crystal  space group  system  method  remark  net magnetization [μB per atom]
CuSiO3  #51  +3% [010] uniaxial strain  HSE06+D3(BJ)  not the ground state  0.20